Calculated properties

strontium substituted on the zirconium site at the 180° domain wall on (010) in ferroelectric Pca2_1 ZrO2, defect at (0, 0, 0) of the nonpolar prototype cell, charge state -2, one per 54 Å² of a wall that preserves the tetragonal pattern and polar-layer registry
functional: r2SCAN+rVV10
remark: not checked against measurements; the periodic cell distorts the wall's potential step; uncorrected for its images' field, which can attract the wall
magnitude of the energy change of the defect from one domain to the other: 0.000 eV

paired Y_Hf and V_O at the 180° DW on (010) in o-HfO2 (Pca2_1), tetragonal distortion in antiphase across a Pbca-like boundary, polar layers not offset, net charge +1, pair at nonpolar parent coordinates (0, 0, 0) and (0.25, -0.25, -0.25), O site of coordination number 3, 53 Å² of boundary per pair
functional: LDA on r2SCAN+rVV10 geometries
remark: not checked against measurements; the defect partly reverses its neighbours; the defect changes its form as the wall passes; uncorrected for its images' field, which can attract the wall
magnitude of the energy change of the defect from one domain to the other: 0.120 eV

La_Hf–V_O defect pair at a 90° head-to-tail domain wall on the (011) plane of ferroelectric HfO2 (Pca21), a twin that exchanges b and c, by the operation (a,c,b), charge +1, defect at (0, 0, 0) and (0.25, -0.25, -0.25) of the non-polar parent's cell, 3-fold O site, one defect per 74 Å² of wall
functional: LDA on r2SCAN+rVV10 geometries
remark: not checked against measurements; the periodic cell distorts the wall's potential step; uncorrected for its images' field, which can attract the wall
magnitude of the energy change of the defect from one domain to the other: 0.002 eV

paired Al_Zr and V_O at the 180° DW on (100) in o-ZrO2 (Pca2_1), DW with no tetragonal-mode reversal or polar-layer shift, charge state +1, complex at (0, 0, 0) and (0.25, -0.25, 0.25) of the nonpolar parent, 3-coordinate O site, 51 Å² of DW per complex
functional: LDA on r2SCAN+rVV10 geometries
remark: not checked against measurements; the defect partly reverses its neighbours; uncorrected for its images' field, which can attract the wall
magnitude of the energy change of the defect from one domain to the other: 0.315 eV

paired Al_Hf and V_O at the 180° DW on (010) in o-Hf0.5Zr0.5O2 (Pca2_1), cation layers stacked alternately along c, same tetragonal pattern and aligned polar layers across the wall, defect (q = +1) on nonpolar parent sites (0, 0, 0) and (-0.25, -0.25, -0.25), O site of coordination number 3, one defect for every 53 Å² of wall
functional: PBEsol on r2SCAN+rVV10 geometries
remark: not checked against measurements; the defect partly reverses its neighbours; uncorrected for its images' field, which can attract the wall
magnitude of the energy change of the defect from one domain to the other: 0.638 eV

interstitial proton attached to O at the 180° domain wall lying in the (010) plane of the polar o-phase (Pca2₁) of ZrO2, 3-coordinate O site, defect at (0.25, 0.75, 0.25) of the nonpolar prototype cell, charge state +1, one per 54 Å² of a wall that preserves the tetragonal pattern and polar-layer registry
functional: HSE06 on r2SCAN+rVV10 geometries
remark: not checked against measurements; the proton changes its anion as the wall passes; uncorrected for its images' field, which can attract the wall
magnitude of the energy change of the defect from one domain to the other: 0.008 eV

a proton bound to O at the 180° domain wall on (010) in polar orthorhombic (Pca21) HfO2, with the tetragonal pattern kept and the polar layers in register, charge +1, defect at (0.25, 0.75, 0.25) of the non-polar parent's cell, 3-fold O site, one defect per 53 Å² of wall
functional: LDA on r2SCAN+rVV10 geometries
remark: not checked against measurements; the proton changes its anion as the wall passes; uncorrected for its images' field, which can attract the wall
magnitude of the energy change of the defect from one domain to the other: 0.008 eV

hydrogen substituted on the oxygen site at the 180° domain wall on (100) in ferroelectric Pca2_1 Hf0.5Zr0.5O2, with the tetragonal pattern reversed and the polar layers in register, cations ordered in planes that alternate along c, charge +1, defect at (0.25, 0.75, 0.25) of the non-polar parent's cell, 3-fold O site, one defect per 51 Å² of wall
functional: PBEsol on r2SCAN+rVV10 geometries
remark: not checked against measurements; the two domains differ here, though by symmetry they shouldn't; uncorrected for its images' field, which can attract the wall
magnitude of the energy change of the defect from one domain to the other: 0.052 eV